First-principles data

Calculations on polar orthorhombic (Pca21) ZrO2 with In on 6.25% of the cation sites and compensating vacancies on 1.56% of the O sites (stress-free, one quasi-random Zr30In2O63 cell, uniform polarization reversal through the tetragonal structure) with DFT-PBEsol (remark: not checked against measurements) yield a ferroelectric switching barrier of 29.9 meV per formula unit, an energy difference between the reversed and initial states at fixed dopant positions of 1.1 meV per formula unit and a spontaneous polarisation along c, taken as half the switched charge of 50.2 μC/cm2. Calculations on W adatom on a freestanding 2H-WS2 monolayer with r2SCAN+rVV10 (remark: the same atoms are lower as another defect; not checked against measurements) yield a binding energy of the free neutral atom to the sheet (positive if bound) of 1.71 eV. Calculations on a surface Al atom (bonded to 3 N, and to Cl of the adsorbate; level with the adsorbate-free surface's top heavy atom; Al-N 1.79 to 1.90 Å, Al-adsorbate Cl 2.32 Å; one of 2 alike) beside intact adsorbed TiCl4 on bare (10-10) face of AlN (surface coverage 1.08 nm⁻²) with r2SCAN on r2SCAN+rVV10 geometries (remark: partly dissociated, with a bond stretched by over 18%) yield a ground-state Bader charge of Al of 2.39 e and a Bader charge of Al with the core hole (hole charge included) of 2.62 e. Calculations on Cu2LiSn (P63/mmc) (after r2SCAN structural relaxation) with r2SCAN + Boltzmann transport with a constant mean free path (remark: this method missed its lab check) yield an apparent charge-carrier density from the modulus of the mean Hall constant at 295 K of 2.51 ×10²² cm⁻³ and a μH/λ at 295 K (mean free path λ in nm) of 1.85 cm²/Vs. With DD-PBE0 on HSE06 geometries, we obtain for silicon-site carbon in beta-silicon nitride (P63/m) (charge +1, spin 1/2, about Cs symmetry, nucleus: N with 3 Si at 1.73 to 1.75 Å, 2.77 Å from the atom with the most spin, mean of 2 alike) an isotropic ¹⁴N hfcc of 6.48 MHz, an axial part b of the ¹⁴N hyperfine interaction (A∥ = a_iso + 2b) of 3.89 MHz, an e²Qq/h (¹⁴N) of -1.91 MHz and a Voronoi atomic spin population ρ of 0.066 electrons. With r2SCAN+rVV10, we obtain for BeO in the B4 (wurtzite) structure (unstrained) a cell volume divided by the number of cation sites of 13.64 Å^3, a c/a ratio of 1.625 and a u_avg (wurtzite internal parameter) of 0.3776. Calculations on the unimolecular gas-phase decomposition of Al(SiH3)3 to Al(SiH3)2 + SiH3 with B2GP-PLYP-D3(BJ)//ωB97X-D3(BJ) (remark: not checked against measurements) yield a bond dissociation energy at 0 K of 2.81 eV. With BEEF-vdW on rev-vdW-DF2 geometries, we obtain for an ordered monolayer of the alkene C20H40 (Si-H* + R-CH=CH2 → Si-CH2CH2R*, R = octadecyl) on H-terminated Si(111) (one H per surface Si atom) (5.21 × 10¹⁴ molecules/cm², 2 per cell) (remark: not checked against measurements) a reaction energy per molecule relative to the uncoated surface and gas-phase molecules (negative = favorable) of -0.47 eV. With DFT-r2SCAN, we obtain for an O atom (bonded to 2 Ga and 1 Zn; 3.39 Å from the defect) at an O vacancy (charge +2; the missing O was bonded to 1 In and 2 Zn; nearest metals In at 2.2 Å, Zn at 2.4 Å, Zn at 2.5 Å, Ga at 2.7 Å and Ga at 2.8 Å) in InGaZnO4 (amorphous) (remark: such values missed their lab check; a learned potential made the glass) a C_Q(¹⁷O) of 6.14 MHz and a quadrupole asymmetry parameter η of 0.44. With DFT-HSE06, we obtain for oxygen vacancy near the interface of (0001)-oriented Al0.25Ga0.75N with Al2O3 (0.8 Å into the amorphous Al2O3 from interface 1, the Ga face, (0001), of Al0.25Ga0.75N against Al2O3, total charge 0, reaction: the O vacancy + H2 → 2 H on its cations) (remark: one path at one site in one model; an end point may not be fully relaxed; the path dips below its end; the products have a lower arrangement; not checked against measurements) an energy difference between final and initial states, E_f − Ei of -0.30 eV. Calculations on the reaction Ru(dmbd)* → Ru(CH3C(CH2)C(CH2)CH2)* + H* on Ru(10-15) (dmbd: 2,3-dimethylbutadiene) with harmonic transition-state theory on r2SCAN+rVV10//rev-vdW-DF2 (remark: the same calculation in rev-vdW-DF2 missed its lab check on barriers; the barrier may be too low, as DFT didn't follow the whole path) yield a log10 of the forward rate constant in s⁻¹ at 200 °C of 9.7, a log10 of the forward rate constant in s⁻¹ at 300 °C of 10.3, a log10 of the forward rate constant in s⁻¹ at 400 °C of 10.7 and a log10(k_rev/s⁻¹) at 300 °C, per site at unit coverages of 4.1. Calculations on the aqueous equilibrium [Sn(H2O)5]²⁺ + C3H3N2⁻ ⇌ [Sn(C3H4N2)(OH)(H2O)2]⁺ + 2 H2O (ligand, in any protonation state: pyrazole) with ωB97M-V/C-PCM//B3LYP-D4 with no outer waters (remark: the same calculation in ωB97M-V/SMD missed its lab check) yield a common logarithm of the equilibrium binding constant at 25 °C of 28.2. Calculations on the etch reaction LaF3(s) + 2 HI(g) → LaFI2(g) + 2 HF(g) of periodic bulk crystal of LaF3 (P-3c1) with HSE06-D3(BJ)//r2SCAN+rVV10 (remark: only r2SCAN+rVV10 has a lab check's verdict) yield a total reaction energy per atom removed of 4.27 eV. Calculations on the formation of Al(Cp)* and CH3CH(CH2)CH3* from Al(CH3CH(CH2)CH3)(Cp)* over the mixed Al/Co-terminated (110) facet of CoAl with harmonic transition-state theory on rev-vdW-DF2 (remark: this method missed its lab check on barriers; a much lower path may exist) yield a log10(k_rev/s⁻¹) at 300 °C, per site at unit coverages of 1.4. Calculations on an isolated pair of neutral Ta and Re atoms (lowest electronic state found, relative to the separate atoms) with scalar-relativistic Hartree-Fock (remark: not checked against measurements; lacks spin-orbit coupling, which matters here) yield an interatomic potential energy U(r) at r = 1.8 Å of 5.020 eV and an interatomic potential energy U(r) at r = 2 Å of 1.991 eV. Calculations on a vacant silicon site in hafnon (hafnium silicate) (charge -1, spin 1/2, about C1 symmetry, nucleus: Si with 4 O at 1.63 Å, 2.91 Å from the atom with the most spin) with DD-PBE0 on HSE06 geometries yield a Voronoi atomic spin population ρ of 0.000 electrons. With DFT-r2SCAN, we obtain for rocksalt-structured ZnO with 8.33% of its cation sites taken by Li and 8.33% by In (zero pressure, one Zn40Li4In4O48 SQS) (remark: not checked against measurements) a unit-cell edge length a of 4.293 angstrom. Calculations on the transition state of the gas-phase ligand exchange IrCp(CO)2 + AlH3 → IrH(CO)2 + AlH2Cp (step 1 of 2 on the singlet surface) with ωB97X-D3(BJ) yield an abs(ν_imag) of 322 cm^-1, a r(Ir–Al) for the extra bond linking the two reactants of 2.95 angstrom, a bond order (Mayer) of the additional Ir···Al bonding interaction between the reactants of 0.17 and a q_Hirshfeld (first reactant fragment) of 0.22 e. Calculations on the gas-phase reaction BF3(CO) → BF3 + CO with CCSD(T)//PBE0-D3(BJ) (remark: a ligand is only loosely held) yield a DH_298 (bond dissociation enthalpy) of 6.8 kJ mol⁻¹. Calculations on the dissociation step B2* → 2B* on the silicon-terminated (011) surface of IrSi (indexed with b < a < c) with RPBE//rev-vdW-DF2 (remark: not checked against measurements) yield an energy change of the surface reaction, each species adsorbed on its own of 0.82 eV. Calculations on the etch step (*Ge)(*GeH)(*Si)SiF + HF(g) + H2O(g) → (*Ge)(*Si)SiF2 + *GeH2 + H2O(g) (HF breaking the Si-Ge dimer bond, with H2O as the proton's relay) on Si0.5Ge0.5(100)(2×1) with one H per dimer atom (initial first coordination shell of one Si: F, Si, Ge and Ge at 1.61, 2.36, 2.39 and 2.45 Å respectively, in-plane cell area 1.22 nm²) with rev-vdW-DF2//r2SCAN+rVV10 (remark: r2SCAN+rVV10 missed its lab check on barriers; a higher saddle may lie on the way; a lower path may exist; one random arrangement of the alloy; the saddle covers only a later part of the step; the saddle covers only part of the step) yield a reverse activation energy from the adsorbed products of 1.56 eV. With transition-state theory on ωB97M-V//PBE0-D3(BJ), we obtain for the gas-phase reaction SiH3(NHiPr) → SiH3(NH2) + propene (remark: not checked against measurements) a log10 of the high-pressure-limit rate constant in s⁻¹ at 200 °C of -19.9, a log10 of the high-pressure-limit rate constant in s⁻¹ at 300 °C of -14.1 and a log10 of the high-pressure-limit rate constant in s⁻¹ at 400 °C of -10.0. With optB88-vdW//rev-vdW-DF2, we obtain for *CH3CH(C)NCHC → *CH3C(C)NCHC + *H over Ni(111) (remark: not checked against measurements) an energy change of the surface reaction, each species adsorbed on its own of -0.44 eV. Calculations on the reaction H2 → H* + H* on native oxide of molybdenum, modeled as amorphous MoO3 with 4.1 OH per nm² (simulation cell cross-section 1.46 nm²) with rev-vdW-DF2//r2SCAN+rVV10 (remark: not checked against measurements; one patch of a glass that a learned potential made) yield an energy of the adsorbed products relative to the separated reactants, with surface annealing of 0.99 eV.